Calculated properties

* rhombohedral Pb2Si3C4Ge (No. 160), P = 6 GPa: PBEsol calculated band gap Eg 0.00 eV
* MgTiCuZn (F-43m): RPA@r2SCAN formation energy -0.09 eV/atom
* NiCuAl2 (P4/mmm): AM05 lowest zone-center optical phonon frequency (negative if imaginary) 84.74 cm-1
* monoclinic scandium selenide (Sc2Se3) (No. 15): PBEsol bulk modulus K 55 GPa
* tetragonal cobalt ruthenium silicide (Co2RuSi2) (No. 139), +1% (001) biaxial strain: r2SCAN a-axis lattice constant 3.516 Å, lattice constant c 9.879 Å, ρ_calc 7.482 g/cm3, average distance from each atom to its closest neighbor 2.306 Å, shortest Co–neighbor distance in the first coordination shell 2.197 Å, distance from cobalt to the furthest atom in its first coordination sphere 2.486 Å
* trigonal francium potassium silver telluride (FrKAg2Te2) (No. 164): r2SCAN conduction-band effective mass 0.10 m_0
* trigonal intermetallic Ir7Rh2 (No. 162): PBEsol (remark: without LO-TO splitting) highest-frequency Γ mode without LO–TO splitting 218 cm-1
* monoclinic ZnSbAs2 (No. 8): SG4 electronic density of states near the Fermi level (within about 0.2 eV) 0.387 states/eV per atom
* Al2ScGaN4 (R3m): PET-OMAD-S+D3(BJ) (machine-learned potential) C44 139.9 GPa, VRH Poisson's ratio 0.214, longitudinal acoustic velocity (polycrystalline average) 9.464 km/s, speed of sound (shear waves, polycrystal) 5.710 km/s, θD from the mean sound velocity 900.6 K
* Ni5InP (P4/mmm): HSE12+SOC calculated band gap Eg 0.00 eV
* rhombohedral cesium lithium hydride (CsLiH2) (No. 160): B3LYP volume 20.1 Å³ per atom
* MgCdZn2S4 (R3m), -3.6% uniaxial strain along [11-20]: r2SCAN lowest zone-center optical phonon frequency (negative if imaginary) 39.47 cm-1, average electronic part of the relative permittivity 5.023, directionally averaged long-wavelength refractive index 2.241